Calculated properties

Crystal  Space group  Functional  Result
lanthanum gold arsenide LaAuAs  P63/mmc, No. 194  PBE  volume 24.2 Å^3/atom
CsNaCu2Se2  P-3m1  r2SCAN  volume 23.9 Å^3/atom
lithium rhodium oxide Li5RhO4  C2/m, No. 12  r2SCAN  maximum local moment m_max 1.13 Bohr magnetons; magnetisation μ0M 0.00 T; E(lowest non-FM order) − E(FM) -6 meV per magnetic atom
intermetallic Pd2CuAuBe  P4/nmm, No. 129  r2SCAN  volume 13.2 Å^3/atom